* germanium dioxide, thin film exposing the (001) face, t ≈ 11 Å, outermost O atoms replaced with Se: PBE+D3(BJ) computed VBM–CBM gap 1.2 eV
* cubic TaV4Mo (F-43m), neutral interstitial boron (B(i)), 24-atom supercell, referenced to the pure elements: GGA-PBEsol formation energy 0.8 eV
* triclinic ZrSnGe2O8 (P-1): r²SCAN mean atomic volume 10 Å^3/atom
* alpha-quartz BeF2 (P3121), (0001) surface, 7.0 Å film: GGA-PBE (remark: doubtful: it includes the strain energy of another functional's geometry) surface energy σ 1.1 J m⁻²
* CrSi2-type tantalum digermanide(0001) surface, film 4.5 angstroms in thickness: GGA-PBE WF 4.2 eV
* monoclinic RbTaO3 (C2/m): GGA-PBE (remark: doubtful: it includes the strain energy of another functional's geometry) formation energy -2.6 eV atom⁻¹
* trigonal ordered In0.5Al0.5N(11-20) surface (P3m1), film 5.0 angstroms in thickness: MACE-MPA-0 (machine-learned potential) surface energy σ 1.5 J m⁻²
* orthorhombic WSiGe(0 1 0) surface (Cmmm), film 11.9 angstroms in thickness: GGA-PBE computed VBM–CBM gap 0.0 eV
* trigonal K9Te3H2F (P-3m1), substitutional chlorine impurity at the tellurium site (Cl(Te)) (site 2 of 2), 1 out of 6: HSE06@PBE computed widest gap in the density of states around EF 2.303 eV, computed highest occupied to lowest unoccupied eigenvalue gap 0.987 eV, M_tot per cell 1 μB, largest local spin magnetic moment μ_spin 0.017 μB
* monoclinic ordered Hf0.5Zr0.5Au2(1 0 0) surface (C2/m), film 8.7 angstroms in thickness: GGA-PBEsol surface energy σ 1.8 J m⁻²
* Sn3ZnO4, isolated sheet: GGA-PBEsol unit cell dimension a 4.008 Å, cell length b 7.283 Å, mean NN distance 2.086 Å, geometric thickness (center to center of the outermost atoms) 2.392 Å, average distance from Zn to its 4 nearest neighbors 1.997 Å
* TiS2 (P-3m1), neutral S vacancy, 27-atom cell: PBE+D3(BJ) average outward movement of the atoms coordinating the defect site 0.291 Å, displacement d_max of the most displaced host atom 0.291 Å
* monoclinic ordered Hf0.5Zr0.5In (P21/m): GGA-PBEsol unit cell dimension a 5.721 Å, cell length b 4.100 Å, unit-cell edge length c 7.582 Å, theoretical density 9.326 g/cm^3, mean NN distance 2.841 Å, lattice parameter β (conventional cell) 90.19 deg
* triclinic Hg2ZnTe3 (P1), substitutional bismuth impurity at the tellurium site (Bi(Te)) (site 5 of 6), 1 out of 12: GGA-PBEsol energy of substitution 1.2 eV
* orthorhombic cesium strontium chloride(1 1 0) surface (Cmcm), film 12.4 angstroms in thickness: GGA-PBEsol computed VBM–CBM gap 4.7 eV
* lithium hydroxide, neutral oxygen monovacancy (V(O)) in a sheet, 24 atoms/cell: HSE03 computed widest gap in the density of states around EF 4.083 eV, computed highest occupied to lowest unoccupied eigenvalue gap 4.083 eV
* tetragonal TiTaRu2(1 1 0) surface (P4/mmm), film 6.6 angstroms in thickness: GGA-PBEsol (remark: doubtful: it includes the strain energy of another functional's geometry) surface energy σ 2.6 J m⁻²
* wurtzite Si0.5Ge0.5(11-20) surface (P63mc), 9.9 Å layer with hydrogen surface passivation: HSE06@PBE ionization potential 5.0 eV
* ordered InSb3Se3Te2.5S0.5, isolated sheet: LAK ionization potential 5.3 eV
* MgSc2Se4 (I41/amd), Cl substituting for Se, 1 in 16: GGA-PBEsol (remark: doubtful) M_tot per cell 0.350 μB, largest local spin magnetic moment μ_spin 0.029 μB
* hexagonal TiCoSi (P-62m): GGA-PBE N(E) within ~0.4 eV of EF 0.741 states/eV per atom
* SnGeO4 (I-4m2): r²SCAN computed VBM–CBM gap 1.9 eV
* tetragonal In5AlP6 (P-4m2), substitutional oxygen impurity at the phosphorus site (O(P)) (site 2 of 3), 1 out of 12: PBE+D3(BJ) (remark: doubtful: it includes the strain energy of another functional's geometry) energy of substitution -1.1 eV
* TaNb2C3 (P-3m1): GGA-PBE N(E) within ~0.2 eV of EF 0.314 states/eV per atom
* beta-Ga2O3 (C2/m), (001) surface, 11.2 Å film: MACE-MPA-0 (machine-learned potential) surface energy σ 0.9 J m⁻²
* ferroelectric lithium tantalate, substitutional palladium impurity at the lithium site (Pd(Li)), 1 out of 8: rSCAN (remark: doubtful: it includes the strain energy of another functional's geometry) energy of substitution 5.7 eV
* rutile CrO2 (P42/mnm), Sc substituting for Cr, 1 in 8: GGA-PBEsol N(E) within ~0.4 eV of EF 0.364 states/eV per atom, M_tot per cell 13 μB, largest local spin magnetic moment μ_spin 1.697 μB
* triclinic ordered ZrSe1.25S0.75 (P1): r²SCAN computed VBM–CBM gap 0.8 eV
* hexagonal Co3Ga (P63/mmc): WC N(E) within ~0.2 eV of EF 1.287 states/eV per atom, spin polarisation in the vicinity of the Fermi level -77.27 %, largest local spin magnetic moment μ_spin 1.314 μB
* monoclinic SnPbSi3CGe4(0 1 0) surface (Cm), film 5.8 angstroms in thickness: PW91 WF 4.5 eV
* rhombohedral ordered Hg0.5Zn0.5Te(11-20) surface (R3m), film 8.9 angstroms in thickness: r2SCAN+D4 ionization potential 5.3 eV
* hexagonal iron germanide (P6/mmm), neutral germanium monovacancy (V(Ge)) (site 2 of 2), 36-atom supercell, Ge-rich conditions: GGA-PBE formation energy 1.7 eV